DFT results

gaseous AlF2(NHMe2) (name: (dimethylamine)difluoroaluminium) was studied in ωB97M-V//ωB97X-D3(BJ) (remark: not checked against measurements), where its adiabatic ionization energy equals 5.86 eV.
Within CCSD(T)//ωB97X-D3(BJ), gaseous CrS3 (name: chromium trisulfide) (remark: not checked against measurements; a large triples correction) is found to have an adiabatic ionization energy (the cation is rearranged) of 7.99 eV.
Within ωB97M-V//ωB97X-D3(BJ), gaseous CHBr2 (name: dibromomethyl radical) is found to have an adiabatic ionization energy of 8.05 eV.
gaseous NF2Br (name: bromodifluoroamine) was studied in PBE0-D3(BJ)//ωB97X-D3(BJ) (remark: not checked against measurements), where its adiabatic ionization energy equals 10.63 eV, its vertical electron affinity equals 0.60 eV and its adiabatic electron affinity (the anion is in loosely held pieces) equals 2.53 eV.
gaseous PtI3 (name: platinum triiodide) was studied in ωB97M-V//ωB97X-D3(BJ) (remark: not checked against measurements; a ground state's spin is unsure), where its adiabatic ionization energy (the cation is rearranged) equals 8.67 eV.
Within B2GP-PLYP-D3(BJ)//ωB97X-D3(BJ), gaseous CoCp(N2) (name: (cyclopentadienyl)(dinitrogen)cobalt) (remark: not checked against measurements) is found to have an adiabatic ionization energy of 7.35 eV and an adiabatic electron affinity of 0.07 eV.
gaseous RuS2 (name: ruthenium disulfide) was studied in ωB97M-V//ωB97X-D3(BJ) (remark: not checked against measurements; unsure, as CCSD(T) disagrees; a ground state's spin is unsure; spin-contaminated), where its adiabatic ionization energy (the cation is rearranged) equals 7.36 eV.
gaseous SnF4(NCMe) (name: (acetonitrile)tetrafluorotin) was studied in ωB97M-V//ωB97X-D3(BJ) (remark: not checked against measurements), where its adiabatic ionization energy (the cation is rearranged) equals 10.94 eV, its vertical electron affinity equals 0.04 eV, its adiabatic electron affinity (the anion is in loosely held pieces) equals 2.28 eV and its anion vertical detachment energy (the anion is in loosely held pieces) equals 4.58 eV.
Within B2GP-PLYP-D3(BJ)//ωB97X-D3(BJ), gaseous MoF3Cl3 (name: trichlorotrifluoromolybdenum) (remark: not checked against measurements) is found to have an adiabatic ionization energy of 10.72 eV, a vertical electron affinity of 4.15 eV, an adiabatic electron affinity of 4.49 eV and an anion vertical detachment energy of 4.59 eV.
gaseous SnCl4(PH3) (name: tetrachloro(phosphine)tin) was studied in B2GP-PLYP-D3(BJ)//ωB97X-D3(BJ) (remark: not checked against measurements; DFT may falsely share the charge between the ion's pieces), where its adiabatic ionization energy (the cation is in loosely held pieces) equals 9.19 eV.
gaseous MoSF2 (name: difluorosulfidomolybdenum) was studied in CCSD(T)//ωB97X-D3(BJ) (remark: not checked against measurements), where its adiabatic ionization energy equals 8.92 eV, its vertical electron affinity equals 1.84 eV and its adiabatic electron affinity equals 2.10 eV.
gaseous Si3H8 (name: trisilane) was studied in r2SCAN-D4//ωB97X-D3(BJ), where its adiabatic ionization energy equals 9.00 eV.
gaseous CoH2 (name: cobalt dihydride) was studied in PBE0-D3(BJ)//ωB97X-D3(BJ) (remark: not checked against measurements), where its adiabatic ionization energy (the cation is rearranged) equals 7.43 eV, its vertical electron affinity equals 1.34 eV, its adiabatic electron affinity equals 1.36 eV and its anion vertical detachment energy equals 1.35 eV.
Within PBE0-D3(BJ)//ωB97X-D3(BJ), gaseous IrF2Cl2 (name: dichlorodifluoroiridium) (remark: not checked against measurements; a ground state's spin is unsure) is found to have an adiabatic ionization energy of 10.65 eV.
Within r2SCAN-D4//ωB97X-D3(BJ), gaseous SiS (name: silicon monosulfide) is found to have an adiabatic ionization energy of 10.37 eV.
Within ωB97M-V//ωB97X-D3(BJ), gaseous NiCl(PH3) (name: chloro(phosphine)nickel) (remark: not checked against measurements) is found to have an adiabatic ionization energy of 8.35 eV.